DFT results

r2SCAN with HSE06 band edges predicts that interstitial W in luzonite Ga3AlAs4 (P-43m) (an ordered alloy) (remark: a lower state may be missing; such peaks were too low in GaN) has an emission peak energy for radiative hole capture in charge state 0 of 0.74 eV.